Formula	Symmetry	Case	Method	Remark	Density of states within about 0.4 eV of the Fermi level [states/eV per atom]
B2 LiMg	Pm-3m	-	AM05	-	0.413
Au4In3Sn	Pmm2	-	revPBE	doubtful: it relaxed to a cell whose proportions differ from the given one's by over 8%	0.341
GaB6As	C2	neutral B vacancy (site 12 of 12), 32 atoms/cell	PBE+D3(BJ)	-	0.104
anti-ThCr2Si2-type La2BiO2	-	-	PBE+D3(BJ)	-	0.160